DFT results

At the PBEsol level, Si: the Si(001) surface with 2 Cl and 2 H added, structure ba6a09 shows an energy from the start of 0.00 eV.